substitutional hydrogen on an oxygen site (H_O) in amorphous InGaZnO4, site average
functional: HISS
remark: a learned potential made the glass; not checked against measurements; in r2SCAN it would probably ionise first at some sites
minimum one-step migration barrier of H from a metal cation to a lattice oxygen, giving OH, in the +1 charge state: 1.55 eV
ΔE‡ of the lowest-barrier H hop among metals, defect charge +1: 1.99 eV